Cadmium-site titanium in stannite Cu2CdSnS4 (on 1 of 4 sublattice sites) was studied in r2SCAN, where its cell length a equals 5.596 angstrom, its lattice constant c equals 10.79 angstrom, its mean dopant–neighbour distance over the 4 closest atoms equals 2.314 angstrom and its relative change in volume per atom equals -0.379 %.

Within r2SCAN, Au3AgSn3 (space group R-3, rhombohedral) is found to have a cell length a of 8.112 angstrom and a lattice constant c of 17.41 angstrom.

Within r2SCAN, barium-site strontium in Ba2Au (space group I4/mmm, tetragonal) (on 1 of 18 sublattice sites) is found to have a cell length a of 4.052 angstrom, a lattice constant c of 15.20 angstrom, a mean dopant–neighbour distance over the 9 closest atoms of 3.695 angstrom and a relative change in volume per atom of -0.844 %.

Within r2SCAN, magnesium-site germanium in MgB4 (space group Pnma, orthorhombic) (on 1 of 8 sublattice sites) is found to have a cell length a of 5.429 angstrom, a unit-cell parameter b of 4.392 angstrom, a lattice constant c of 7.518 angstrom, a mean dopant–neighbour distance over the 5 closest atoms of 2.478 angstrom and a relative change in volume per atom of 0.929 %.

Within r2SCAN, zinc-site vanadium (site 2 of 2) in 4H-ZnS (space group P63mc, hexagonal) (on 1 of 16 sublattice sites) is found to have a cell length a of 3.822 angstrom, a lattice constant c of 12.46 angstrom, a mean dopant–neighbour distance over the 4 closest atoms of 2.378 angstrom and a relative change in volume per atom of 0.675 %.

Within r2SCAN, Y3Si4 (space group Cmcm, orthorhombic) is found to have a cell length a of 3.993 angstrom, a unit-cell parameter b of 10.53 angstrom and a lattice constant c of 13.71 angstrom.

Within HSE06, SrCaMgP2 (space group Cmc21, orthorhombic) is found to have a cell length a of 4.264 angstrom, a unit-cell parameter b of 16.57 angstrom, a lattice constant c of 7.053 angstrom, a theoretical density of 2.853 g/cm³, an avg. NN distance rNN of 2.735 angstrom and a shortest interatomic contact of 2.542 angstrom.

Within r2SCAN, CuAl2-type Fe2B is found to have a cell length a of 5.088 angstrom and a lattice constant c of 4.237 angstrom. Experiment gives it a = 5.1, c = 4.24 Å (CuAl2 type (C16)).